Computed values

crystal & symmetry & system & functional & remark & net spin magnetic moment per cell [μ_B] & maximum atom-resolved spin moment [μ_B] \\
\hline
Mn3WO6 & R3 & neutral Mn vacancy (site 2 of 3), 40-atom cell & r2SCAN+rVV10 & - & 17 & 4.356 \\
InSb2Se3 & P-3m1 & neutral Sb vacancy (3-fold site), 48-atom supercell & r2SCAN+D3(BJ) & doubtful: the moment doesn't fit the electron count, so bands are partly filled on this k-mesh & 1.219 & 0.155 \\